compound	space group	case	theory	remark	result
PbNb₈	I4/mmm	-	AM05	-	density of states N(E) averaged over approximately EF ± 0.4 eV 1.073 states/eV per atom
SnNiPtSc	F-43m	Sc-site Mn (MnSc), substituted fraction x = 1/8	r²SCAN	-	density of states N(E) averaged over approximately EF ± 0.4 eV 0.538 states/eV per atom; spin polarization near the Fermi level 0.32 %; total magnetization of the cell 4.383 Bohr magnetons; maximum local spin moment 3.777 Bohr magnetons
Ni₂Co₂Fe₃	R3m	Ni-site Pd (PdNi) (site 2 of 2), 25% Pd substitution	BEEF-vdW	-	density of states N(E) averaged over approximately EF ± 0.4 eV 1.171 states/eV per atom; spin polarization near the Fermi level -57.49 %; total magnetization of the cell 23.92 Bohr magnetons; maximum local spin moment 2.650 Bohr magnetons
Ga₂In₆Sr	P4/mmm	-	SG4	-	density of states N(E) averaged over approximately EF ± 0.4 eV 0.438 states/eV per atom
Ga₆Zn₂Ba	P4/mmm	Ga-site Al (AlGa) (10-fold site), substituted fraction x = 1/24	r²SCAN	doubtful	density of states N(E) averaged over approximately EF ± 0.4 eV 0.317 states/eV per atom
GeSiCSn	Pmm2	C-site N (NC) (next to 4 Sn), substituted fraction x = 1/8	vdW-DF2	-	density of states N(E) averaged over approximately EF ± 0.4 eV 0.194 states/eV per atom
CrMoNb₆	I4/mmm	Cr-site Mn (MnCr), substituted fraction x = 1/4	GGA-PBEsol	-	density of states N(E) averaged over approximately EF ± 0.4 eV 1.070 states/eV per atom
InBaGe	P3m1	neutral In vacancy defect (VIn), 27-atom supercell	GGA-PBEsol	-	density of states N(E) averaged over approximately EF ± 0.4 eV 0.424 states/eV per atom
CrCo7	Fm-3m	neutral Cr-on-Co antisite (next to 10 Co and 2 Cr), 32-atom cell	r²SCAN	doubtful	density of states N(E) averaged over approximately EF ± 0.4 eV 0.885 states/eV per atom; spin polarization near the Fermi level -12.46 %; total magnetization of the cell 53.43 Bohr magnetons; maximum local spin moment 2.442 Bohr magnetons
PbSnGa₂Au₅	Cm	-	vdW-DF-cx	-	density of states N(E) averaged over approximately EF ± 0.4 eV 0.349 states/eV per atom
La₆AsP₂Te₃	P-1	P-site Se (SeP), substituted fraction x = 1/8	GGA-PBEsol	-	density of states N(E) averaged over approximately EF ± 0.4 eV 0.431 states/eV per atom
Bi₂Zn₂Ba	I4/mmm	Bi-site P (PBi), 10% P substitution	r²SCAN+D4	-	density of states N(E) averaged over approximately EF ± 0.4 eV 0.242 states/eV per atom
luzonite Cu₃AsS₄	-	-	GGA-PBEsol	-	density of states N(E) averaged over approximately EF ± 0.4 eV 0.261 states/eV per atom
AlPt₃	Pm-3m	Pt-site Ge (GePt), substituted fraction x = 1/24	GGA-PBEsol	-	density of states N(E) averaged over approximately EF ± 0.4 eV 0.413 states/eV per atom
Ta₅Si₃	Fmmm	Si-site Co (CoSi) (site 1 of 3), substituted fraction x = 1/12	r²SCAN+rVV10	-	density of states N(E) averaged over approximately EF ± 0.4 eV 0.388 states/eV per atom
Pt₅Ir₄	I4/mmm	neutral Pt vacancy defect (VPt) (next to 6 Ir and 6 Pt), 27-atom supercell	GGA-PBEsol	-	density of states N(E) averaged over approximately EF ± 0.4 eV 1.299 states/eV per atom
Zn₄Cu₃Pt	Pmma	neutral C interstitial defect (Cᵢ), 32-atom supercell	SG4	-	density of states N(E) averaged over approximately EF ± 0.4 eV 0.283 states/eV per atom
omega-phase Ti	-	-	r²SCAN+D3(BJ)-ATM	-	density of states N(E) averaged over approximately EF ± 0.4 eV 1.014 states/eV per atom
Cu₅Pt₂Ge	Pbam	Pt-site Ag (AgPt), substituted fraction x = 1/8	r²SCAN+SOC	-	density of states N(E) averaged over approximately EF ± 0.4 eV 0.321 states/eV per atom
WAs2	C2/m	Sc substituting for W, 1 in 12	HSE	-	density of states N(E) averaged over approximately EF ± 0.4 eV 0.261 states/eV per atom
TiNb5Mo6	Immm	neutral Ti-on-Mo antisite (next to 7 Nb and 1 Ti), 24-atom cell	HSE	-	density of states N(E) averaged over approximately EF ± 0.4 eV 0.765 states/eV per atom
Au₂Pt₂Mg₇	Imm2	Mg-site Li (LiMg) (next to 1 Au, 8 Mg and 3 Pt), 7.14% Li substitution	r²SCAN	-	density of states N(E) averaged over approximately EF ± 0.4 eV 0.318 states/eV per atom
Cu₂Te	C2/m	neutral Cu vacancy defect (VCu) (11-fold site), 24-atom supercell	HSEsol	-	density of states N(E) averaged over approximately EF ± 0.4 eV 0.178 states/eV per atom
W2C3	Imm2	-	AM05	-	density of states N(E) averaged over approximately EF ± 0.4 eV 0.367 states/eV per atom